Ga2CoO4 in I41/amd, tetragonal, point defect Al_Co, 1 out of 4; PBE; ΔE_sub -3.59 eV